According to HSE, a Ge-for-N substitution (GeN) in alpha-gallium nitride (charge 0, spin 1/2, about C1 symmetry, nucleus: Ga with 3 N at 1.93 to 1.96 Å and 1 Ge at 2.26 Å, 2.26 Å from the atom with the most spin) has an e²qQ/h for ⁶⁹Ga of 9.85 MHz, an electric field gradient asymmetry parameter of 0.21, an atomic spin population (Voronoi partitioning) of 0.038 electrons, a Ns↑ − Ns↓ in the atom's PAW sphere of 0.002 electrons, a p contribution to the site's PAW-sphere spin magnetisation of 0.018 electrons and a d-projected spin magnetization within the atom's PAW sphere of 0.008 electrons.